Compound, Symmetry, Theory, Highest polar longitudinal frequency [cm-1]
strontium hydride bromide, P4/nmm, DFT-r2SCAN, 1032
Sr₃WN₄, Pmn2₁, DFT-r2SCAN, 886
NaYGeO₄, Pnma, DFT-r2SCAN, 854
CdIn2SiAs4, I-42m, r2SCAN and r2SCAN+rVV10, 385
Y₃WO₆(BO₃), P6₃, DFT-r2SCAN, 1382
silica, I-42d, DFT-r2SCAN, 1236
MgZnSe₂, P3m1, r2SCAN and r2SCAN+rVV10, 337
SrV₂(P₂O₇)₂, P-1, r2SCAN+U and HSE06, 1288
Ni(HSeO3)2·4H2O, C2/c, r2SCAN+U+rVV10 and HSE06, 3501
LaAu₃F₁₂, R-3c, DFT-r2SCAN, 656
Mg₂SiSe₄, Pnma, DFT-r2SCAN, 471
Ba2AuScO6, Fm-3m, DFT-r2SCAN, 701
Ag₂FeAlO₄, P-3m1, r2SCAN+U and PBEsol+U, 768
CsMoO2(NO3)3, C2, DFT-r2SCAN, 1644
Gd(SeO₃)Cl, Pnma, r2SCAN and HSE06, 901
fergusonite-type europium orthotantalate, -, r2SCAN and HSE06, 831
magnesium selenite, Pnma, DFT-r2SCAN, 823
dysprosium chloride, Cmcm, r2SCAN and r2SCAN+rVV10, 284
Cu2ZnZrS4, I-42m, DFT-r2SCAN, 392
ZnCo₂F₆, P-31m, r2SCAN+U and HSE06, 516
bodieite (Bi₂(SO₄)(TeO₃)₂), -, DFT-r2SCAN, 1152
Cu₂CdSiS₄, I-42m, DFT-r2SCAN, 532
Mg₂NiNb₂O₈, C2/c, r2SCAN+U and HSE06, 868
CaY₂Se₂S₂, P2/m, r2SCAN and r2SCAN+rVV10, 348